Calculated properties

| Compound | Space group | Case | Functional | Remark | Result |
|---|---|---|---|---|---|
| hexagonal La2O3(0001) hydroxylated to 10.0 OH groups/nm² | - | surface O atom (bonded to 2 H and 2 La; donating an H bond to O; 0.1 Å above the adsorbate-free surface's top heavy atom) beside reacted SiMe3Cl (split into C3H9Si (on O) and Cl (on La)), θ = 0.83 nm⁻² | r²SCAN ΔSCF on r²SCAN+rVV10 geometries | its lab check passed, but had no case like this; one of several forms of this termination; the surface is metastable, as it has a lower form; the substrate's O line converged slowly; other products may be lower; a little less sure, as it converged slowly | ΔBE(O 1s) vs. the substrate peak 4.76 eV; final-state relaxation term in BE(O 1s) − BE(substrate O 1s) 2.14 eV |
| the reaction H2* → 2 H* on Ir(111) precovered with 7.8 NH per nm² | - | 1.03 nm² cell | optB88-vdW//rev-vdW-DF2 | the same calculation in rev-vdW-DF2 missed its lab check on clean surfaces' barriers; the layer has a lower arrangement that the search missed; the barrier may be too high, as the path starts above the reactants' lowest state; counts from the reactant's rearranged layer; the top may be too high, as its layer is in a higher form than the reactant's; the saddle is mainly another motion than the bond's breaking; the clean surface's value is doubtful | transition-state energy relative to that on the clean surface, both referenced to the gas phase 0.54 eV |
| reaction Rh(C2H4)2(Cp)* → Rh(C2H4)(Cp)* + C2H4* on Rh(111) precovered with 12.7 H per nm² | - | lateral cell area: 1.57 nm² | harmonic transition-state theory on r²SCAN+rVV10//rev-vdW-DF2 | the same calculation in rev-vdW-DF2 missed its lab check on clean surfaces' barriers; any barrier to entering the layer is left out; only an estimate, as no saddle converged; the slab's lower magnetic state isn't used; may be too fast, as any rise to the separated fragments isn't counted | log10(s_r) at 300 °C, with s_r the reactive sticking coefficient without blocking by the layer -1.7 |
| m-zirconium(IV) oxide | - | complex of O-site C and Zr-site Ga, charge +2, spin 1/2, on the O site with 3 Zr at a mean 2.09 Å, about C1 symmetry, nucleus: Zr with 6 O at 2.02 to 2.28 Å and 1 C at 2.68 Å, 2.68 Å from the atom with the most spin | PBEsol on HSE06 geometries | the isotropic part is numerically unsure by about 3 MHz; the isotropic part lacks core polarization | ⁹¹Zr Fermi contact term A_iso -8.20 MHz |
| hydroxylated α-cristobalite SiO2(101) with 4.9 nm⁻² single (≡Si–OH) silanols | - | one impact of a neutral 25 eV Ar atom, incident along the normal, aimed at a point 0.1 Å from the highest Si atom, on a line that passes 0.87 Å from O at the top and 1.68 Å from H 0.1 Å above the top, slab at 0 K, at the moment of the greatest force on the projectile | RPBE on r²SCAN geometries | not checked against measurements; one trajectory, not a mean | potential energy relative to the slab at rest and the projectile at infinity 6.92 eV |
| amorphous phase of In-Ga-Zn-O with 2:3:1 cation stoichiometry | - | In atom (bonded to 6 O; 3.60 Å from the defect) at an O vacancy (charge +2; the missing O was bonded to 2 In, 1 Ga and 1 Zn; nearest metals In at 2.1 Å, Ga at 2.2 Å, In at 2.3 Å, Zn at 2.6 Å and In at 3.2 Å) | HSE06 on r²SCAN geometries | such values missed their lab check, which had only other elements; a learned potential made the glass | indium-115 quadrupolar coupling C_Q -129 MHz |
| germanium (Ge) | Fd-3m, no. 227 | ordered alloy formed by replacing 1 out of every 16 Ge atoms with Mg, electrically neutral F-43m cell of Ge15Mg, tensile test along [111], fully relaxed apart from the imposed strain | r2SCAN | - | dilatation at 1% applied strain in tension 0.5 %; dilatation at 2.5% applied strain in tension 1.2 %; dilatation at 5% applied strain in tension 2.3 %; dilatation at 7.5% applied strain in tension 3.7 %; dilatation at 10% applied strain in tension 5.4 %; dilatation at 12.5% applied strain in tension 7.2 % |
| hafnium zirconate (HfZrO4) | Pc, no. 7 | complex of Zr-site Al and O-site N, polar orthorhombic phase, Hf and Zr in alternate (001) planes, charge +3, spin 1/2, on the O site with 1 Hf and 2 Zr at a mean 2.11 Å, about C1 symmetry, nucleus: O with 1 N at 1.35 Å and 2 Hf at 2.22 to 2.30 Å, 1.35 Å from the atom with the most spin | r²SCAN on HSE06 geometries | in a test radical the isotropic part was over 25% off the all-electron value | ¹⁷O Fermi contact term -20.4 MHz; axial component of the ¹⁷O hyperfine tensor, (A∥ − A_iso)/2 -22.9 MHz |
| zinc-blende gallium monoarsenide | F-43m, no. 216 | Ga-site Rh, net spin moment: 0 μB for charge +2, 1 μB for charge +1 | r2SCAN | one charge would lose its carrier to a band | mass-weighted atomic displacement between the relaxed +2 and +1 charge states 2.36 amu^½ Å; largest single-atom relaxation between charge states +2 and +1 0.10 angstrom |
| amorphous ternary oxide containing indium and zinc in a mole ratio of 5 to 1 | - | H atom (of a hydroxyl; nearest O at 0.992 and 1.75 Å; its O has Zn at 2.04 Å (which has 5 O), In at 2.23 Å (5 O), In at 2.36 Å (6 O)) at interstitial H (charge +1; as a hydroxyl; nearest metals Zn at 2.4 Å, In at 2.6 Å, Zn at 2.7 Å, In at 2.7 Å and In at 2.8 Å) | r2SCAN | such values missed their lab check, which had only other elements; a learned potential made the glass | C_Q(²H) 0.211 MHz; asymmetry parameter of the nuclear quadrupole interaction 0.04 |
| SiO2 on strain-relaxed Si0.25Ge0.75(001) | - | Ge atom (bonded to 2 Si at 2.42 to 2.48 Å and 1 Ge at 2.51 Å; 0.0 Å from the defect's centre; 0.9 Å into the Si0.25Ge0.75 from the interface) at a Ge dangling bond (backed by two Si and one Ge) (charge -1; 0.9 Å into the Si0.25Ge0.75 from the interface) in a stack | HSE06 ΔSCF | atoms' shifts narrowly missed their lab check; one small model of the interface; the alloy is an ordered stand-in | change in the same atom's Ge 2p binding energy on introducing the defect -1.28 eV |
| monoclinic hafnium(IV) oxide | - | complex of Hf-site Lu and Hf-site Y, charge -1, spin 1/2, about C1 symmetry, nucleus: O with 1 Hf at 2.10 Å, 1 Lu at 2.24 Å and 1 Y at 2.34 Å, with the most spin | r²SCAN on HSE06 geometries | this charge is never the stable one; in a test radical the isotropic part was over 25% off the all-electron value | ¹⁷O Fermi contact term -81.1 MHz; axial component of the ¹⁷O hyperfine tensor, (A∥ − A_iso)/2 -105 MHz |
| β-Si3N4(0001) with 6.0 NH2/nm² and 6.0 NH/nm² | - | band of the antisymmetric N-H stretch of weakly hydrogen-bonded NH2 bonded to Si (one mode per cell) at the reacting site before the step N-HfCl(NH2)2* + NH3 → N-Hf(NH2)3* + HCl (earlier: HfCl4 binds at N-H and loses Cl as HCl, then NH3 replaces the grafted group's Cl with NH2, releasing HCl (twice)), A_cell = 1.5 nm² | r²SCAN+rVV10 | - | ⟨d⟩ of the stretching bonds 1.012 angstrom; longitudinal interatomic force constant (Cartesian IFC) of the bond 41.5 eV/Å²; d_HB(H···N) 2.29 angstrom |
| amorphous In-Ga-Zn oxide (In:Ga:Zn = 1:4:1) | - | In atom (bonded to 5 O at 1.99 to 2.55 Å), defect-free, quenched sample 3 | r²SCAN with semicore states | such values missed their lab check, which had only other elements; a learned potential made the glass | indium-115 quadrupolar coupling C_Q -380 MHz |
| wurtzite ZnO(10-10) face after fluorination to 11.9 F atoms per nm² | - | surface O atom (bonded to 3 Zn; 2.7 Å below the adsorbate-free surface's top heavy atom) beside intact adsorbed pyridine, θ = 0.75 nm⁻² | PBEsol ΔSCF on r²SCAN+rVV10 geometries | its lab check passed, but had no case like this; the surface is metastable, as it has a lower form; a bond of the surface opens | O 1s core-level binding energy (CLBE, from the surface's pre-adsorption vacuum level, aligned to one measured peak) 536.59 eV; ΔBE(O 1s) vs. the substrate peak -0.60 eV |
| F⁻-induced Si–H bond scission in the SiGeSn model cluster Si(SiH3)(SnH3)(OH)–H in water | - | plus 3 explicit H2O, etchant conc. 1 M, proceeding associatively | ωB97M-V/C-PCM//B3LYP-D4 | this method missed its lab check; no saddle was found, so a constrained structure stands in for it | Gibbs free energy of the first transition state (Si-F bond formation) relative to the separated reactants at 25 °C 31.6 kJ mol⁻¹ |
| bilayer of H-WSTe (Te-W-S from the bottom) on H-WSTe (S-W-Te from the bottom) in AbA CbC stacking | - | stacking sequence read from the bottom up, capital letters denote anions | rev-vdW-DF2 with spin-orbit coupling | not checked against measurements | VBM at Γ relative to the vacuum level above -5.892 eV; projected weight of the highest-energy valence band state on layer 1 from the bottom 50 %; projected weight of the highest-energy valence band state on layer 2 from the bottom 50 %; CBM at 0.59 of Γ→K vs. vacuum (top surface) -4.841 eV; wavefunction weight on layer 1 from the bottom at the conduction band edge E_c 50 %; wavefunction weight on layer 2 from the bottom at the conduction band edge E_c 50 % |
| adsorbed atomic I on Si-terminated, (112)-oriented tetragonal WSi2 predosed with Br to a coverage of 6.4 × 10¹⁴ atoms/cm² | - | lateral cell area: 1.24 nm² | RPBE//rev-vdW-DF2 | the same calculation in rev-vdW-DF2 missed its lab check on clean surfaces; the surface itself rearranges; the layer rearranges into a higher form than its reference, and a lower one may exist; the layer has a lower arrangement that the search missed | surface binding energy of the adsorbate, E_b (negative if bound) -1.15 eV; shift in adsorption energy vs. the clean surface (positive if weaker) 1.21 eV |
| the reaction Ru(Me-amd)2* + O* → Ru(CH3NC(CH3)NCH2)(Me-amd)* + OH* on Ru(10-15) | - | Me-amd: N,N'-dimethylacetamidinate | harmonic transition-state theory on r²SCAN+rVV10//rev-vdW-DF2 | the same calculation in rev-vdW-DF2 missed its lab check on barriers; the barrier may be far too high, as the path may not begin at the reactant's lowest pose | log₁₀(k_1/s⁻¹), forward step, per site with θ = 1 for each adsorbed reactant, T = 200 °C -5.9; log₁₀(k_1/s⁻¹), forward step, per site with θ = 1 for each adsorbed reactant, T = 300 °C -2.7; log₁₀(k_1/s⁻¹), forward step, per site with θ = 1 for each adsorbed reactant, T = 400 °C -0.4; log₁₀(k_−1/s⁻¹), reverse step, per site with θ = 1 for each reacting adsorbate, T = 300 °C -2.6 |
| decomposition RuH* ⟶ Ru* + H* over Al/Ru-terminated RuAl(110) | - | - | r²SCAN+rVV10//rev-vdW-DF2 | this method puts whole depositions too far uphill; the slab's lower magnetic state isn't used | reaction energy relative to isolated adsorbed species, without coadsorbate interactions -0.40 eV |
| wurtzite gallium mononitride | P63mc, no. 186 | complex of Ga-site Fe and Ga-site Li, charge +1, spin 3, about Cs symmetry, nucleus: Ga with 4 N at 1.93 to 1.95 Å, 4.54 Å from the atom with the most spin, mean of 2 alike | DD-PBE0 on HSE06 geometries | may be spin-contaminated; the isotropic part lacks core polarization | isotropic hf interaction constant a of ⁶⁹Ga -16.6 MHz; b(⁶⁹Ga) (axial hf term, A∥ = a + 2b) 0.34 MHz |
| amorphous In-Zn oxide (In:Zn = 1:3) | - | Zn atom (bonded to 4 O at 1.97 to 2.03 Å), defect-free, quenched sample 6 | LAK on r²SCAN geometries | such values missed their lab check; a learned potential made the glass | ⁶⁷Zn quadrupolar coupling constant C_Q 15.6 MHz |
| gas-phase dissociative ionization e⁻ + HfCp(NMe2) → HfCp + NMe2⁺ (rearranged) + 2 e⁻ | - | - | CCSD(T)//ωB97X-D3(BJ) | not checked against measurements; spin-contaminated | thermodynamic threshold energy at 0 K 9.55 eV |
| one S atom on free-standing monolayer 1H-MoS2 with two S vacancies, one in each face and as close as they can be | - | - | rev-vdW-DF2 on r²SCAN+rVV10 geometries | barely checked against measurements | binding energy E_b at the lowest-energy site (with respect to the isolated atom, positive for binding) 5.99 eV; energy relative to an adatom on the pristine sheet, at its deepest site -3.86 eV |
| initially bare α-Al2O3(0001), then modified (O replaced by 2 Cl: 2.9 per nm²) | - | recoil ejection of AlCl from the surface, kick along the outward normal to the group fragment of 1 Al and 1 Cl as a whole, which has 2 Al-O and 2 Al-Cl bonds to the surface and whose Al lies 1.64 Å below the highest atom, 1.37 nm² cell at 0 K, one trajectory after a recoil of 9.496 eV, the departing fragment being the kicked atoms with any ligands that hung on them, less any that have broken away | r²SCAN molecular dynamics | may be off, as the trajectory didn't conserve energy well | magnetization inside the outgoing fragment's atomic spheres at 9.61 fs 0.00 μ_B; magnetization inside the outgoing fragment's atomic spheres at 21.25 fs 0.00 μ_B; magnetization inside the outgoing fragment's atomic spheres at 34.69 fs 0.00 μ_B; magnetization inside the outgoing fragment's atomic spheres at 48.77 fs 0.00 μ_B; magnetization inside the outgoing fragment's atomic spheres at 64.82 fs 0.00 μ_B; magnetization inside the outgoing fragment's atomic spheres at 84.37 fs 0.00 μ_B |
| cuprite red copper oxide | - | complex of Cu-site Na and the H interstitial, charge +1, atom: Na with 4 O at 2.16 to 2.33 Å, 1 H at 2.21 Å and 2 Cu at 2.59 to 2.76 Å, part of the defect | r2SCAN | - | net Bader charge on Na in the ground state 0.84 e |
| Si(111)-H (one H per top Si atom) with F substituted for H at 7.8 nm⁻² | - | one impact of a neutral 25 eV Ar atom, perpendicular incidence, target point 0.1 Å from the highest Si, line 0.10 Å from F lying 1.6 Å above the top and 0.10 Å from Si lying at the top, substrate at 0 K | r2SCAN | not checked against measurements; one trajectory, not a mean | energy of the relaxed post-impact slab and all outgoing species at rest, relative to the initial slab plus the isolated projectile 7.97 eV |
| gas-phase ligand exchange Rh(hfac)(CO)2 + Si2H6 → RhH(CO)2 + CF3C(O)CHC(CF3)OSiH2SiH3 | - | hfac: hexafluoroacetylacetonate | ωB97M-V//ωB97X-D3(BJ) | not checked against measurements | singlet TS enthalpy at 298 K with respect to the isolated reactants (step 1 of 2) 50.2 kJ mol⁻¹ |
| aqueous [ReO3(C2H4NO2)(H2O)] | - | distorted octahedral, singlet, ligand bound by 1 amine N and 1 carboxyl O; ligand, in any protonation state: glycinate | B3LYP-D4/C-PCM with no outer waters | - | bond length r(O-H) at the H bearing the most positive charge 0.972 angstrom; vibrational zero-point energy 278.0 kJ mol⁻¹; CN(Re) 6 |
| amorphous phase of In-Ga-Zn-O with 4:1:1 cation stoichiometry | - | O atom (neighbours In at 2.03 Å (which has 4 O), Zn at 2.07 Å (5 O), In at 2.08 Å (5 O); 2.81 Å from the defect) at an O vacancy (charge 0; the missing O was bonded to 4 In; nearest metals In at 2.0 Å, In at 2.1 Å, In at 2.5 Å, In at 2.7 Å and Ga at 3.4 Å), convolved with a 1 eV broadening function, energies calibrated on the observed peak of ZnO | LAK with a full core hole on r²SCAN geometries | such values missed their lab check; a learned potential made the glass | leading-edge position of the O K-edge XAS at σ_abs = 0.25 Mb 530.66 eV; intensity-weighted mean energy of the O K-edge absorption (528–548 eV) 538.28 eV; E_peak (O K-edge XAS, peak 1 of 3) 533.7 eV; E_peak (O K-edge XAS, 2nd of 3 peaks) 542.3 eV; photon energy at the 3rd of 3 O K-edge absorption maxima 547.4 eV |
| copper dialuminide (CuAl2) | I4/mcm, no. 140 | vacancy-mediated Re diffusion, occupying the Al lattice site, associated with a missing Al atom | r2SCAN | not checked against measurements | solute–vacancy binding energy (positive = attractive) 0.11 eV |
| interstitial H near the interface of amorphous Al2O3 on ZnO(11-20) | - | on the a-Al2O3 side, 2.7 Å from interface 1, bonds: 1 O at charge +1, 2 Al at charge -1 | HISS | one site in one model; a metastable level in HSE06; not converged with the cell's size; the same calculation in HSE06 missed its lab check | E(0/-1) − E_V, with E_V of ZnO 1.74 eV |